We ran HSE on Ru₂Ni in Cmcm (remark: without LO-TO splitting) and found that its maximum zone-center phonon frequency (no LO-TO splitting) is 246 cm^-1.
We ran GGA-PBEsol on Au₂AgCo₂Zn₂ in C2/m (remark: doubtful: it relaxed to a cell whose proportions differ from the given one's by over 8%; without LO-TO splitting) and found that its maximum zone-center phonon frequency (no LO-TO splitting) is 251 cm^-1.